With DFT-PBE, we obtain for tetragonal SRO [P4/mmm] an energy of formation of -1.77 eV/atom.
With PBE+D3(BJ), we obtain for AlBP2 [P-6m2] (at 1.5 GPa) a lattice constant a of 3.264 Å, a lattice constant c of 24.74 Å, a density of 2.902 g/cm³, a mean distance to the nearest neighbour of 2.106 Å, a shortest distance from P to its first shell of neighbours of 1.885 Å and a longest distance from P to its first shell of neighbours of 2.411 Å.
Calculations on rhombohedral Al1 B2 Ga1 N4 [R3m] with DFT-PBEsol yield an elastic Debye temperature of 916.1 K.
With MACE-MPA-0 (machine-learned potential), we obtain for cubic calcium sulphate [F-43m] a lowest optical phonon at the zone centre (negative if imaginary) of -53.43 cm⁻¹.
Calculations on monoclinic sodium hydrogen sulfate [P2$_{1}$/c] (shear strain of +1.2% between the [100] and [010] directions) with DFT-PBE yield an energy relative to the unstrained cell of 0.097 meV/atom and a shear stress of 0.211 GPa.
With DFT-r2SCAN, we obtain for trigonal C2 Ge1 Si3 [P3m1] (under 8 GPa pressure) a density of states within about 0.2 eV of the Fermi level of 0.177 states/eV per atom.
With AM05, we obtain for tetragonal Cu1 Hf1 O4 Sr1 [I4mm] a computed band gap of 0.00 eV.
Calculations on a two-dimensional structure of Ga1 In3 S1 Se3 (biaxially strained in plane by +1.5%) with HSE06@PBE yield a computed smallest direct gap of 2.288 eV.
Calculations on cubic K2SnCl6 [Fm-3m] with DFT-PBEsol (remark: doubtful) yield a hole mass (harmonic mean over directions) of 1.354 m_e.
Calculations on Ga3PAs2 [P63mc] with revPBE yield a computed band gap of 0.91 eV.
Calculations on a two-dimensional structure of Ge2 S1 Se1 (biaxially strained in plane by +0.5%) with DFT-PBEsol yield an energy relative to the unstrained cell of 0.221 meV/atom and a mean in-plane stress, positive in tension of 0.342 N/m.
With DFT (LDA), we obtain for rock-salt TaC [Fm-3m] a density of 14.90 g/cm³, a mean distance to the nearest neighbour of 2.207 Å, a lattice constant a of 4.414 Å and a mean distance from the Ta site to its 6 nearest neighbours of 2.207 Å. Experimentally, it has a density of 14.49 g/cm³ (NaCl type) and a = 4.456 Å.